- gas-phase dissociation CoCp(vtms) → CoCp + SiMe3(vinyl), vtms: vinyltrimethylsilane: ωB97M-V//ωB97X-D3(BJ) (remark: not checked against measurements) bond dissociation energy (BDE) at 0 K 1.87 eV
- sapphire (Al2O3), complex of Ca substituting for Al and Zr substituting for Al (CaAl–ZrAl), charge 0, atom: Ca with 6 O at 2.06 to 2.36 Å, part of the defect: PBEsol ΔSCF on r²SCAN geometries (remark: such values missed their lab check, which had only other elements) Ca 2p core-level binding energy shift relative to substitutional Ca on the Al site in charge state -1 0.57 eV
- Y diffusion along the Σ11 symmetric tilt grain boundary of fcc Ir with boundary plane (113) and tilt axis [1-10]: DFT (PBEsol) (remark: the same calculation in r2SCAN missed its lab check) vacancy-mediated migration barrier of substitutional Y on Ir sites along [1-10], as an Y–vacancy pair 3.51 eV, vacancy-mediated migration barrier of substitutional Y on Ir sites along [33-2], as an Y–vacancy pair 4.26 eV
- TaN (P-62m), Bi on N's site, rich limits set by the pure elements or spontaneous vacancies, ignoring other compounds: RPBE on r²SCAN geometries (remark: not checked against measurements; may not be converged with the cell's size) solution energy of Bi under Ta-rich conditions, relative to bulk Bi 10.12 eV, solution energy of Bi under N-rich conditions, relative to bulk Bi 12.09 eV
- interstitial Si near the interface of SiO2 on Si3N4, 2.4 Å into the amorphous Si3N4 from interface 1, bonded to 2 N + 1 O + 1 Si at charge +2, bonded to 2 N + 1 Si at charge -2: HISS (remark: one site in one model; includes a wider rearrangement of the stack; the defect moves or rebonds away from this site; its depth differs with its charge; the same calculation in HSE06 missed its lab check) Fermi level above the amorphous Si3N4 VBM at which charge states 0 and -2 have equal formation energy 3.92 eV
- aqueous Al–As oxidation reaction between H2O2 and the AlCl2(H2O)–AsH2 molecular cluster model of AlAs, 3 further explicit waters, etchant at 1 mol/L, multistep oxidation: ωB97M-V/SMD//B3LYP-D4 (remark: this method missed its lab check; includes the metal's uptake of water; the metal may hold too few waters) third-intermediate free energy relative to infinitely separated reactants (non-water ligand added to the metal, bond still intact, T = 25 °C) -43.7 kJ/mol, relative Gibbs energy of the post-reaction complex (25 °C, separated reactants as zero) -399.6 kJ/mol
- Cu-Al compound CuAl2 (I4/mcm), random substitution of aluminum by niobium, 2.9 per 100 lattice sites, or 4% of the Al sites: DFT (PBEsol) (remark: many defects may have changed form on relaxing) closest Nb···Nb contact 3.54 angstrom, closest Nb···Cu contact 2.65 angstrom, closest Nb···Al contact 2.60 angstrom, closest Cu···Cu contact 2.36 angstrom, closest Cu···Al contact 2.40 angstrom, closest Al···Al contact 2.60 angstrom
- the gas-phase reaction Mo(CO)5 + HOSiH2OSiH2OH → MoH(OSiH2OSiH2OH)(CO)5, second reactant: a molecular model of a pair of neighbouring silanols; surface modeled: silica: PBE0-D3(BJ)//ωB97X-D3(BJ) (remark: not checked against measurements; the path may end in a higher isomer of the product) ΔrH(298 K) -2.6 kJ/mol
- (101) face of alpha-cristobalite SiO2 carrying 4.9 hydroxyls per square nanometre as single silanols, C atom (in C12H29HfN3; bonded to 3 H and C; one of 6 alike) of the adsorbed product of the step O-Hf(NEt2)3* + H → O-Hf(NEt2)2(NEtCHMe)* + H2 (earlier: Hf(NEt2)4 binds at O-H and loses NEt2 as HNEt2), coverage 0.61 per nm²: PBEsol ΔSCF on r²SCAN+rVV10 geometries (remark: not checked against measurements; the product may have lower forms) core-level C 1s binding-energy shift (relative to C bonded to 3 H and C in gaseous Hf(NEt2)4) -0.07 eV
- nickel silicide (Ni2Si) (Pnma), migration of the He interstitial, at the highest saddle for diffusion in three dimensions, He next to 3 Ni and 1 Si: r2SCAN meta-GGA d_min(He-Ni) 1.67 angstrom, d_min(He-Si) 2.12 angstrom, He offset from the nearest ideal Ni position 1.37 angstrom, He hop length 2.36 angstrom
- Mg/Mo co-substituted Pca2₁ HfO2 (Mg on 3.12% of cation sites, Mo on 3.12% of cation sites), stress-free, one quasi-random Hf30MgMoO64 cell: r2SCAN meta-GGA (remark: not checked against measurements) cell parameter a 5.246 angstrom, lattice parameter b 5.022 angstrom, cell length c 5.055 angstrom
- H-terminated Si(100)-(2×1) (one H per dimer atom), band of the B-B stretch of BH2 bonded to B (mixed with the skeletal bend at Si bonded to B and three Si; one mode per cell) at the reacting site after the step Si-H* + B2H6 → Si-B2H5* + H2, 1.2 nm² cell: r²SCAN+rVV10 (remark: the product may have lower forms) ⟨d⟩ of the stretching bonds 1.762 angstrom, bond-projected interatomic force constant in Cartesian coordinates 8.6 eV/Å², band composition (share of the assigned motion) 57 %
- WSi2 (I4/mmm), free-standing 3.12 nm thick (001) film, 24 atomic layers, both faces Si-terminated and cut 1.29 Å above the next W layer: r2SCAN meta-GGA (remark: not checked against measurements) formation energy per atom relative to the parent bulk crystal at 0 K 0.144 eV per atom, excess energy normalized by the nominal surface area at 0 K 2.68 J/m^2
- non-crystalline In–Ga–Zn oxide with [In]:[Ga]:[Zn] = 1:2:1, O atom (bonded to 2 In, 1 Ga and 1 Zn; to 2 In and 1 Ga without the defect; 3.59 Å from the defect) at an O vacancy holding two H (charge +2; as one H on metal and a hydroxyl; the missing O was bonded to 2 Ga and 1 Zn; nearest metals Ga at 1.7 Å, Zn at 2.1 Å, Ga at 2.9 Å, Ga at 3.1 Å and Zn at 3.3 Å): r2SCAN meta-GGA (remark: such values missed their lab check; a learned potential made the glass; includes a lasting rearrangement of the glass) oxygen-17 quadrupolar coupling C_Q 2.50 MHz, quadrupole asymmetry parameter η 0.69
- protolytic elimination of HCl from MoHCl4 + H2 to form MoH2Cl3 in the gas phase: ωB97M-V//ωB97X-D3(BJ) (remark: this method missed its lab check on activation energies; a lower saddle may exist) Δ‡H at 298 K (doublet PES, referenced to separated reactants) 93.5 kJ/mol
- Si–N bond rupture upon HF attack on the silicon nitride model compound SiF3-NHSiF3 in aqueous media, 3 further explicit waters, etchant at 1 mol/L, associative path: PBE0-D3(BJ)/SMD//B3LYP-D4 (remark: this method missed its lab check; in ωB97M-V/SMD it lies below a neighboring minimum, so is no barrier from that side) free energy of the third activated complex (H transfer) relative to the sum of the individual reactant free energies at 25 °C 8.1 kJ/mol